At the MACE-MPA-0+D3(BJ) (machine-learned potential) level, InGaSTe (space group P-3m1) shows a lowest optical phonon at the zone centre (negative if imaginary) of 13.96 cm⁻¹.

According to PET-MAD-S 1.6 (machine-learned potential), RuLa$_{2}$Si (space group R3m) has a lowest optical phonon at the zone centre (negative if imaginary) of 62.10 cm⁻¹.

At the PET-OMAD-S+D3(BJ) (machine-learned potential) level, RhSnTe (space group P21/c) shows a lowest optical phonon at the zone centre (negative if imaginary) of 61.72 cm⁻¹.

At the SevenNet-l3i5 (machine-learned potential) level, LaBa$_{3}$O$_{4}$ (space group I4/mmm) shows a lowest optical phonon at the zone centre (negative if imaginary) of -141.5 cm⁻¹.

At the PBEsol level, AlZn$_{2}$Rh$_{3}$ (space group Cmmm) shows a lowest optical phonon at the zone centre (negative if imaginary) of 87.72 cm⁻¹.

According to PBEsol, ZnCdMg$_{2}$Se$_{4}$ (space group I-42m) has a lowest optical phonon at the zone centre (negative if imaginary) of 59.53 cm⁻¹.

At the PBEsol level, WMo10 (space group C2/m) shows a lowest optical phonon at the zone centre (negative if imaginary) of 89.45 cm⁻¹.

According to SevenNet-l3i5 (machine-learned potential), BiPbO$_{2}$F (space group P2$_{1}$/m) has a lowest optical phonon at the zone centre (negative if imaginary) of 55.16 cm⁻¹.

At the PBEsol level, Au$_{3}$PdHf$_{2}$ (space group P4mm) shows a lowest optical phonon at the zone centre (negative if imaginary) of 69.29 cm⁻¹.

According to PET-OMat-S (machine-learned potential), In$_{5}$N$_{3}$As$_{2}$ (space group R-3m) has a lowest optical phonon at the zone centre (negative if imaginary) of 47.70 cm⁻¹.

According to PBEsol, InTa$_{4}$Se$_{4}$S$_{4}$ (space group F-43m) has a lowest optical phonon at the zone centre (negative if imaginary) of -75.68 cm⁻¹.

At the PBEsol level, Ru2CoAl2 (space group I4/mmm) shows a lowest optical phonon at the zone centre (negative if imaginary) of 153.1 cm⁻¹.

At the PBEsol level, AlTi$_{3}$O (space group Cmcm) shows a lowest optical phonon at the zone centre (negative if imaginary) of 140.0 cm⁻¹.

At the PET-OMat-S (machine-learned potential) level, MnTlLi$_{2}$Br$_{6}$ (space group P-1) shows a lowest optical phonon at the zone centre (negative if imaginary) of 25.56 cm⁻¹.

According to PBEsol, Ga$_{2}$In$_{3}$As$_{4}$Sb (space group Cm) has a lowest optical phonon at the zone centre (negative if imaginary) of 46.42 cm⁻¹.

According to PET-MAD-S 1.6 (machine-learned potential), Ru$_{3}$Zr$_{2}$Hf (space group P-3m1) has a lowest optical phonon at the zone centre (negative if imaginary) of 76.17 cm⁻¹.